Compound & Symmetry & Case & Functional & Remark & Result \\
\hline
Ge$_2$ZrSiN$_4$ & I-4 & - & r2SCAN & - & density of states within about 0.2 eV of the Fermi level 0.161 states/eV per atom \\
BiSbTe3 & Immm & - & MS2 & - & density of states within about 0.2 eV of the Fermi level 0.652 states/eV per atom \\
LiCa2Mg & Fm-3m & -1.5% biaxial strain in the (001) plane & PBEsol & - & density of states within about 0.2 eV of the Fermi level 1.081 states/eV per atom; mean Fermi velocity 4.277 10⁵ m/s \\
NbMo & R-3m & - & PBE & - & density of states within about 0.2 eV of the Fermi level 0.861 states/eV per atom; mean Fermi velocity 6.036 10⁵ m/s \\
ZrTi4N5 & R-3m & +1.6% biaxial strain in the (10-10) plane & LAK & - & density of states within about 0.2 eV of the Fermi level 0.434 states/eV per atom; energy relative to the unstrained cell 9.378 meV/atom; mean in-plane stress, positive in tension 8.405 GPa \\
TiCo & Pm-3m & at 4 GPa & RPBE & doubtful & density of states within about 0.2 eV of the Fermi level 0.843 states/eV per atom; spin polarisation near the Fermi level 50.60 %; largest spin moment on one atom 0.977 μB \\
Ag$_3$Cu$_3$Sn$_2$ & Pm & +1.6% biaxial strain in the (001) plane & PBEsol & - & density of states within about 0.2 eV of the Fermi level 0.251 states/eV per atom; energy relative to the unstrained cell 1.512 meV/atom; mean in-plane stress, positive in tension 0.768 GPa \\
Nb$_3$V$_3$Sn$_2$ & R32 & -0.8% biaxial strain in the (0001) plane & LDA & - & density of states within about 0.2 eV of the Fermi level 1.421 states/eV per atom; energy relative to the unstrained cell 1.738 meV/atom; mean in-plane stress, positive in tension -1.609 GPa \\
MnOsCoNi5 & Pmm2 & - & PBEsol & - & density of states within about 0.2 eV of the Fermi level 1.181 states/eV per atom; spin polarisation near the Fermi level -0.74 %; largest spin moment on one atom 3.313 μB \\
Ge$_2$BiGaTe$_5$ & P3m1 & +1% uniaxial strain along [1-100] & r²SCAN+rVV10 & doubtful: the cells may differ in a second way, such as a distortion that only some of them made, so their differences needn't come from the stated change & density of states within about 0.2 eV of the Fermi level 0.319 states/eV per atom; energy relative to the unstrained cell -1.871 meV/atom \\
ordered Sc$_2$InSb$_{0.5}$As$_{0.5}$ & P4/mmm & - & revPBE & - & density of states within about 0.2 eV of the Fermi level 0.930 states/eV per atom \\
CoNiPAs & Pmm2 & - & LDA & - & density of states within about 0.2 eV of the Fermi level 0.612 states/eV per atom \\